DFT results

Formula & Space group & Theory & Result \\
\hline
HfZr$_{3}$Ti$_{3}$Tl & P3m1 & DFT (LDA) & density of states within about 0.4 eV of the Fermi level 1.246 states/eV per atom \\
NiCu$_{6}$ & R$\bar{3}$ & DFT-PBEsol & bulk modulus 178 GPa \\